Simulation summary

1. CsCl-type HfCo, (110) face, 11.1 Å thick layer: PBEsol surface formation energy 1.8 J m⁻²
2. Bi2 Sb2 Se1 Te5 (Pm): PET-OMAD-S+D3(BJ) (machine-learned potential) formation energy per atom -0.2 eV atom⁻¹
3. β-LiAl (Fd-3m), (110) surface, 8.9 Å film: PBEsol work function φ 4.1 eV
4. Al (I4/mmm): r2SCAN bulk modulus B 92 GPa [measured: Al (Fm-3m): bulk modulus = 70 GPa (approximate)]
5. Pt (platinum), film with its surfaces parallel to the (111) planes, ~14 Å thick, outermost Pt replaced by Au: PBEsol average nearest-neighbor distance 2.766 angstrom, vertical distance between the top and bottom atoms 11.61 angstrom, substituent–host nearest-neighbor distance in the film 2.882 angstrom
6. norsethite BaMgC2O6 (R-3m), (11-20) face, 5.0 Å thick layer: r2SCAN CBM depth below vacuum 2.1 eV
7. Cd1 Se3 Zn2 (P3m1), neutral cadmium vacancy defect (Vac_Cd) (site 1 of 2), periodic cell with 48 atoms: PBE+D3(BJ) largest atomic spin magnetic moment 0.001 μ_B
8. γ-Ge3N4 (Fd-3m), neutral Ge vacancy (6-fold site), 28-atom cell, Ge-rich: PBE (remark: doubtful: the run may have ended in a false, metastable or unconverged electronic or spin state) defect formation energy 7.2 eV
9. trigonal tellurium, (0001) face, 8.0 Å thick layer: MACE-MPA-0 (machine-learned potential) (remark: doubtful) surface formation energy 0.3 J m⁻²
10. Al1 Ga1 In2 O6 (R3): PBE bulk modulus B 162 GPa
11. Ni3Sn2 (Pnma), (001) surface, 16.4 Å film: PET-OMat-S (machine-learned potential) surface formation energy 1.2 J m⁻²
12. CdI2-type hafnium disulfide, freestanding sheet, layer count 5: PBE+D3(BJ) VBM depth below vacuum 6.2 eV
13. Ba2 Nb1 O6 Ti1 (P4/mmm), neutral barium vacancy defect (Vac_Ba), periodic cell with 30 atoms: vdW-DF-cx average DOS within approximately ±0.4 eV of the Fermi level 0.111 states/eV per atom
14. NiSi (nickel monosilicide) (Pmmn), (010) face, 8.2 Å thick layer: AM05 surface formation energy 2.1 J m⁻²
15. Li2 Nb1 O6 Ta1 (R-3): RPBE m_e* 0.62 m0
16. C3 Nb1 Ta1 W1 (Imm2), (010) face, 6.7 Å thick layer: PBE average nearest-neighbor distance 2.139 angstrom, film thickness measured between the outermost atomic centers 4.684 angstrom, shortest interatomic distance d_min 2.017 angstrom